Calculated properties

KHg4Bi3 (P4/mmm) ((001) plane strained biaxially by -3%) was studied in r²SCAN (remark: doubtful), where its near-Fermi-level density of states (DOS, window half-width ≈ 0.2 eV) equals 0.406 states/eV per atom.